NaCoGe2O6 (C222); DFT (r2SCAN); magnetization M: 0.00 μB/atom
ZnMnCl₂Br₂ (C2/m, #12); DFT (r2SCAN); magnetization M: 0.83 μB/atom
NiAs-type CrSb; MS2; magnetization M: 1.41 μB/atom
MnP-type FeAs (Pnma), +2.4% biaxial strain in the (010) plane; DFT (r2SCAN); magnetization M: 0.00 μB/atom
MnBaO₃ (R3m, #160), +4.5% biaxial (0001) strain at constant perpendicular cell length; DFT (PBEsol); magnetization M: 0.20 μB/atom
FeCo (R-3m, #166); SCAN; magnetization M: 2.22 μB/atom; vs experimental value: FeCo (phase not stated): saturation moment per atom = 2.4 μB (293 K)
RuTiPb₂O₆ (Pmm2, #25), +0.8% (001) biaxial strain; vdW-DF-cx; magnetization M: 0.05 μB/atom
VMoP₂I₂ (P-6m2, #187), P = 1 GPa; DFT (PBEsol) (remark: doubtful); magnetization M: 0.03 μB/atom
WFe2Al (I4/mmm); optB86b-vdW; magnetization M: 0.00 μB/atom
TiTaHfO₆ (Imm2, #44); r2SCAN+rVV10; magnetization M: 0.11 μB/atom
AlGdB₄ (Cmmm, #65); PBE+U; magnetization M: 0.00 μB/atom
CuAg₂Co (Pmm2, #25); MS2; magnetization M: 0.48 μB/atom